Computed values

Compound, Space group, Functional, Remark, Result
AgZnPS4, Pna2_1, r2SCAN meta-GGA, signs depend on the cell's orientation, optical-phonon contribution to the Pockels tensor element r33 -0.95 pm/V; optical-phonon contribution to the Pockels tensor element r51 0.75 pm/V; optical-phonon contribution to the Pockels tensor element r23 0.73 pm/V; optical-phonon contribution to the Pockels tensor element r13 0.38 pm/V; optical-phonon contribution to the Pockels tensor element r42 0.59 pm/V
Ba2Ag2SeSF2, P4mm, r2SCAN meta-GGA, signs depend on the cell's orientation, optical-phonon contribution to the Pockels tensor element r13 -0.34 pm/V; optical-phonon contribution to the Pockels tensor element r33 0.40 pm/V; optical-phonon contribution to the Pockels tensor element r51 0.13 pm/V